## NaGaSe2O8 [#12]
HSE06 results
Debye temperature from elastic constants: 366.4 K

## Li2CrOF5 [#8]
PBEsol results
Debye temperature from elastic constants: 355.3 K

## MgZn2SSe2 [#36]
PET-OMat-S+D3(BJ) (machine-learned potential) results
Debye temperature from elastic constants: 277.1 K

## La3BiAs2 [#71]
PBEsol results
Debye temperature from elastic constants: 239.2 K

## CsGeSeS2 [P1]
PBEsol results
Debye temperature from elastic constants: 130.2 K

## GaSc4N5 [#82]
HISS results
Debye temperature from elastic constants: 530.1 K

## ScSb2InO6 [#146]
r²SCAN results
remark: doubtful
Debye temperature from elastic constants: 322.9 K

## Hf2Ni2Sn [#65]
PBEsol results
Debye temperature from elastic constants: 304.5 K

## SrPtGe2 [R-3m]
PBEsol results
Debye temperature from elastic constants: 212.4 K

## Ca2Pt5AuAl4 [#65]
PBEsol results
Debye temperature from elastic constants: 323.2 K

## Y4P3Sb [Cmmm]
PBEsol results
Debye temperature from elastic constants: 372.4 K

## B4N2PAs [#25]
PBEsol results
Debye temperature from elastic constants: 1084 K